- Cd4SnSiO8 [F-43m]: DFT (PBEsol) enthalpy of formation -1.5 eV atom⁻¹
- RuNbN2 [P4/mmm]: SevenNet-l3i5 (machine-learned potential) enthalpy of formation 0.0 eV atom⁻¹
- ScMg2TaO6 [Fm-3m]: DFT-LDA enthalpy of formation -2.8 eV atom⁻¹
- Cu2AgSn [Fm-3m]: PET-OMat-S (machine-learned potential) enthalpy of formation 0.0 eV atom⁻¹
- Ni3Al4 [C2/m]: DFT (PBE) enthalpy of formation -0.4 eV atom⁻¹
- Hg2SnSe4 [I-4]: PET-OMAD-S (machine-learned potential) enthalpy of formation -0.3 eV atom⁻¹
- Ta6CN5 [P2/m]: DFT (PBEsol) enthalpy of formation -1.0 eV atom⁻¹
- Si3C2Ge [Cmc2_1]: DFT (PBE) enthalpy of formation 0.1 eV atom⁻¹
- CeTi2Ga2Sb [P4mm]: DFT (PBEsol) (remark: doubtful: it includes the strain energy of another functional's geometry) enthalpy of formation -0.3 eV atom⁻¹
- NbCuCo2 [P4/mmm]: SevenNet-0 (machine-learned potential) (remark: doubtful: it relaxed to a cell whose proportions differ from the given one's by over 8%) enthalpy of formation 0.0 eV atom⁻¹
- CoCrV2O8 [C2/m]: PBE+U enthalpy of formation -2.1 eV atom⁻¹
- W2ReO9 [Cmmm]: r2SCAN meta-GGA (remark: doubtful: it includes the strain energy of another functional's geometry) enthalpy of formation -2.1 eV atom⁻¹